DFT results

Ba3SrAs (R-3m), Rb-on-Ba substitution, 1/21 substitution by r2SCAN => substitutional energy 0.87 eV
GaAl2BP4 (Amm2), Pb-on-Al substitution, 1/8 substitution by r2SCAN+rVV10 => substitutional energy 2.95 eV
Y8Ge5Sn (I-4), Sb substituting for Ge (site 1 of 2), 1 in 10 by vdW-DF2 => substitutional energy -0.09 eV
Sr2Pt5Ag5 (Pmmm), Au-on-Pt substitution (next to 5 Ag and 3 Pt), 1/10 substitution by r2SCAN => substitutional energy 0.05 eV
orthorhombic germanium selenide, Co-on-Ge substitution, 1/16 substitution by r2SCAN+rVV10 => substitutional energy 0.78 eV
Hf4GaGeC2 (P-6m2), Cl-on-C substitution, 1/8 substitution by HSE06 => substitutional energy 2.78 eV
Cu6ZnO8 (Fm-3m), Mg-on-Zn substitution, 1/4 substitution by r2SCAN+rVV10 (remark: doubtful: it includes the strain energy of another functional's geometry) => substitutional energy -3.01 eV
NaGaGeO4 (I-4), Sn substituting for Ga, 1 in 5 by HSE06 (remark: doubtful: it includes the strain energy of another functional's geometry) => substitutional energy 3.04 eV
ordered InP0.75As0.25 (Pmm2), Sb-on-As substitution, 1/4 substitution by LDA => substitutional energy 0.42 eV
Ga6As5Sb (Pmm2), Sn-on-As substitution (site 2 of 3), 1/20 substitution by HSE06 (remark: doubtful: it includes the strain energy of another functional's geometry) => substitutional energy 1.96 eV
ZrCrNi4 (F-43m), Nb-on-Zr substitution, 1/4 substitution by HSE06 (remark: not the ground state; doubtful) => substitutional energy 0.97 eV
Na3MoCl6 (P-31c), Cr substituting for Mo, 1 in 4 by r2SCAN => substitutional energy -1.19 eV